Q: What does scalar-relativistic r²SCAN give for the C + Cl system (two neutral atoms in free space) (lowest electronic state found, head-on collision, by centre-of-mass energy) (remark: not checked against measurements)?
A: The distance of closest approach (at 1 eV) is 1.230 Å, the distance of closest approach (at 3 eV) is 1.185 Å, the distance of closest approach (at 10 eV) is 1.083 Å, the distance of closest approach (at 30 eV) is 0.936 Å, the distance of closest approach (at 100 eV) is 0.727 Å and the distance of closest approach (at 300 eV) is 0.4946 Å.

Q: What does scalar-relativistic PBE0 give for the Sr + Re system (two neutral atoms in free space) (lowest electronic state found, head-on collision, by centre-of-mass energy) (remark: not checked against measurements; lacks spin-orbit coupling, which matters here)?
A: The distance of closest approach (at 1 eV) is 2.127 Å, the distance of closest approach (at 3 eV) is 1.928 Å, the distance of closest approach (at 10 eV) is 1.683 Å, the distance of closest approach (at 30 eV) is 1.447 Å and the distance of closest approach (at 100 eV) is 1.180 Å.